{"compound": "hexagonal MnTe", "space_group": "P63/mmc, no. 194", "method": "DFT (LDA)", "Fermi-surface average of vF [10⁵ m/s]": 2.820, "maximum atom-resolved spin moment [Bohr magnetons]": 3.574, "measured": "ordered moment 5 μB (NiAs type, for Mn)"}